Simulation summary

Calculations on AuIn2 in Fm-3m with PBE yield a unit cell dimension a of 6.693 angstrom, a crystal density of 9.451 g/cm3 and an average nearest-neighbor distance of 2.898 angstrom. As measured, it has a = 6.52 Å (fluorite, 298 K) and a density of 10.3 g/cm³.
With PBEsol, we obtain for Sr₃Zr₃In₂N₂ in P4̄m2 (-2.4% (001) biaxial strain) a unit cell dimension a of 4.660 angstrom, a c of 9.710 angstrom, a crystal density of 6.254 g/cm3, an average nearest-neighbor distance of 2.501 angstrom, a shortest In–neighbor distance in the first coordination shell of 3.184 angstrom and a longest center-to-vertex distance in the In coordination polyhedron of 3.555 angstrom.